Crystal, Case, Functional, Re–S interatomic distance [angstrom]
gaseous ReS⁻, "quintet, anion of: rhenium monosulfide", ωB97X-D3(BJ), 2.144